First-principles data

Ni1 Pd1 Zr4 (space group Cmmm, no. 65) by r2SCAN -> mean Bader charge (Ni) -1.31 e, mean Bader charge (Pd) -1.65 e
Ir1 Rh1 Ti2 (space group Cmmm, no. 65) by r2SCAN -> volume 15 Å³ per atom